Computed values

PBEsol on HSE06 geometries gives a complex of lithium substituting for gallium and iron substituting for gallium ($\mathrm{Li_{Ga}}$–$\mathrm{Fe_{Ga}}$) in wurtzite gallium nitride (P6$_3$mc, hexagonal) (charge -2, spin 5/2, about Cs symmetry, nucleus: N with 1 Fe at 1.88 Å, 2 Ga at 1.88 Å and 1 Li at 2.08 Å, 1.88 Å from the atom with the most spin) a ¹⁴N isotropic hyperfine coupling constant of 4.61 MHz, a nitrogen-14 anisotropic hyperfine parameter (A∥ − a)/2 of 0.86 MHz, a quadrupolar coupling constant C$_Q$ for nitrogen-14 of -1.25 MHz and a net spin within the atom's Voronoi cell of 0.310 electrons.
HSE06 gives a complex of a boron-site vacancy and antisite nitrogen on the boron sublattice ($\mathrm{V_{B}}$–$\mathrm{N_{B}}$) in h-boron nitride (at the measured lattice, charge 0, spin 1/2, about Cs symmetry, nucleus: N with 3 N at 1.23 to 1.39 Å, part of the defect, 3.92 Å from the atom with the most spin) a ¹⁴N isotropic hyperfine coupling constant of -0.61 MHz, a nitrogen-14 anisotropic hyperfine parameter (A∥ − a)/2 of 0.19 MHz, a quadrupolar coupling constant C$_Q$ for nitrogen-14 of 1.52 MHz, a η$_Q$ of 0.03, a net spin within the atom's Voronoi cell of -0.002 electrons and a l = 1 component of the spin population in the atom's PAW sphere of -0.001 electrons.
DD-PBE0 on HSE06 geometries gives a complex of lithium substituting for aluminum and hafnium substituting for aluminum ($\mathrm{Li_{Al}}$–$\mathrm{Hf_{Al}}$) in wurtzite aluminum nitride (P6$_3$mc, hexagonal) (charge 0, spin 1/2, about C1 symmetry, nucleus: N with 4 Al at 1.88 to 1.90 Å, 2.89 Å from the atom with the most spin) a ¹⁴N isotropic hyperfine coupling constant of 3.56 MHz, a nitrogen-14 anisotropic hyperfine parameter (A∥ − a)/2 of 2.78 MHz, a quadrupolar coupling constant C$_Q$ for nitrogen-14 of 0.14 MHz and a net spin within the atom's Voronoi cell of 0.047 electrons.
HSE06 predicts that a complex of phosphorus substituting for silicon and aluminum substituting for silicon ($\mathrm{P_{Si}}$–$\mathrm{Al_{Si}}$) in sinoite (disilicon dinitride oxide) (charge +1, spin 1/2, about C1 symmetry, nucleus: N with 2 Si at 1.69 to 1.71 Å and 1 Al at 1.80 Å, 2.88 Å from the atom with the most spin) has a ¹⁴N isotropic hyperfine coupling constant of 5.82 MHz, a nitrogen-14 anisotropic hyperfine parameter (A∥ − a)/2 of 3.45 MHz, a quadrupolar coupling constant C$_Q$ for nitrogen-14 of -1.26 MHz, a η$_Q$ of 0.76, a net spin within the atom's Voronoi cell of 0.064 electrons and a s-projected spin magnetization within the atom's PAW sphere of 0.003 electrons.